Computed values

[HSE] C10H14GeN6O4 (C2/c): calculated VBM–CBM gap = 3.96 eV